Calculations on Mo(N(CH3)2)4 adsorbed on Si-terminated tetragonal MoSi2(112) precovered with 19.4 Mo per nm² (simulation cell of 1.65 nm² in the surface plane) with optB88-vdW//rev-vdW-DF2 (remark: the same calculation in rev-vdW-DF2 missed its lab check on clean surfaces) yield a binding energy to the surface (negative if bound) of -5.18 eV.
With RPBE//rev-vdW-DF2, we obtain for SiH3N(CH3)2/NiSi(010) (Ni/Si-terminated, axis convention b < a < c) (remark: the same calculation in rev-vdW-DF2 missed its lab check; some starts fell apart, so it may be short-lived) a binding energy to the surface (negative if bound) of -0.40 eV and a formation energy relative to CH4(g), NH3(g), SiH4(g) and H2(g) of 1.73 eV.
With r²SCAN+rVV10//rev-vdW-DF2, we obtain for Ti(CH3)Cl3 on Al-terminated Al3Ti(110) with 5.7 preadsorbed C2H5 per nm² (simulation cell of 1.4 nm² in the surface plane) (remark: the same calculation in rev-vdW-DF2 missed its lab check on clean surfaces; an adsorbed state may be short-lived) a binding energy to the surface (negative if bound) of -0.39 eV.
With r²SCAN+rVV10, we obtain for BCl3 on a β-Si3N4(10-10) substrate with NH2 and NH areal densities of 4.5 and 4.5 nm⁻², respectively (intact molecule, surface coverage 0.76 nm^-2) (remark: not checked against measurements) a ΔE_ads (negative means binding) of -1.75 eV.